Calculated properties

Q: What does DFT (r2SCAN) give for rhombohedral CuGeAsSe (No. 160)?
A: The formation energy from the elements is -0.20 eV atom⁻¹.

Task: estimate the SCAN+rVV10 result for monoclinic Y6Si2CI6 (No. 12) (remark: doubtful: it includes the strain energy of another functional's geometry).
Answer: formation energy from the elements -1.41 eV atom⁻¹

Q: What does optB86b-vdW give for orthorhombic ordered MnAl1.5Ga1.5 (No. 21) (remark: doubtful: it includes the strain energy of another functional's geometry)?
A: The formation energy from the elements is -0.11 eV atom⁻¹.

Task: estimate the r²SCAN+SOC result for tetragonal ordered Zr0.5Ti1.5Ge (No. 107) (remark: doubtful: it includes the strain energy of another functional's geometry).
Answer: formation energy from the elements -0.71 eV atom⁻¹

Task: estimate the RPA@r²SCAN result for AgZnPS4 (I-4) (remark: doubtful: it includes the strain energy of another functional's geometry).
Answer: formation energy from the elements -0.54 eV atom⁻¹

Q: What does PET-MAD-S 1.6 (machine-learned potential) give for Sr3Mg3CdLa (I4mm)?
A: The formation energy from the elements is -0.13 eV atom⁻¹.

Task: estimate the DFT-PBEsol result for monoclinic Mo5Ti3 (No. 12).
Answer: formation energy from the elements -0.12 eV atom⁻¹

Task: estimate the DFT (r2SCAN) result for triclinic V9Te8 (No. 1) (remark: doubtful: it includes the strain energy of another functional's geometry).
Answer: formation energy from the elements -0.37 eV atom⁻¹

Task: estimate the DFT (LDA) result for a sheet of Cu2Bi2O2SSe (P4mm) (1 layer) (remark: doubtful: it includes the strain energy of another functional's geometry).
Answer: formation energy from the elements -0.50 eV atom⁻¹

Task: estimate the DFT (r2SCAN) result for tetragonal Sn2Si5C (No. 82).
Answer: formation energy from the elements 0.21 eV atom⁻¹

Q: What does DFT (r2SCAN) give for Mn3Fe6Co2Ni4 (P-1) (remark: doubtful)?
A: The formation energy from the elements is 0.07 eV atom⁻¹.

Q: What does hybrid DFT (HSE06) give for orthorhombic ordered Hf3Al0.5In0.5P (No. 38)?
A: The formation energy from the elements is -0.71 eV atom⁻¹.